Calculated properties

[GAM] AlFe2GaRh2Ti2 in P-4m2, neutral titanium antisite on the iron site, 32-atom supercell, elemental reference states (remark: doubtful: it includes the strain energy of another functional's geometry): E_form = 1.01 eV
[r2SCAN+SOC] AsLa4Te3 in R-3m, neutral lanthanum vacancy defect (next to 3 As and 3 Te), 32-atom supercell, elemental reference states (remark: doubtful: it includes the strain energy of another functional's geometry): E_form = 3.10 eV
[MACE-MPA-0 (machine-learned potential)] CN4TiW4 in Amm2, neutral nitrogen vacancy defect (site 4 of 4), 50-atom supercell, elemental reference states: E_form = 2.90 eV
[N12] CaRhZn in C2/m, neutral calcium vacancy defect, 36-atom supercell, elemental reference states (remark: doubtful: it includes the strain energy of another functional's geometry): E_form = 1.93 eV
[MACE-MPA-0 (machine-learned potential)] IrNbNi4 in F-43m, neutral nickel antisite on the iridium site, 24-atom supercell, elemental reference states: E_form = 0.65 eV
[r²SCAN] AsGa3In2Sb4 in Imm2, neutral indium antisite on the antimony site (site 3 of 4), 30-atom supercell, elemental reference states: E_form = 1.52 eV
[r2SCAN+SOC] C7HfNb2Ta4 in C2/m, neutral tantalum antisite on the niobium site, 28-atom supercell, elemental reference states (remark: doubtful: it includes the strain energy of another functional's geometry): E_form = -0.08 eV
[HSE06] Ni4P2Yb in P42/mnm, neutral phosphorus vacancy defect, 28-atom supercell, elemental reference states (remark: doubtful: it includes the strain energy of another functional's geometry): E_form = 3.10 eV